First-principles data

r2SCAN+rVV10 run on bare Ru(0001), reaction Ru(EtCp)2 → C14H17Ru* + H* (by C-H scission; Ru(EtCp)2 = bis(ethylcyclopentadienyl)ruthenium) at a full inhibitor layer of HCOOH (bound by HCOOH → CHO2* + ½ H2; 7.6 per nm²), less one molecule per cell,, 1.57 nm² cell (remark: an unconfirmed saddle) finished: Bader charge of the reacting Ru atom at the transition state = 0.15 e, Bader charge of the reacting C atom at the transition state = -0.16 e, Bader charge of the reacting H atom at the transition state = -0.05 e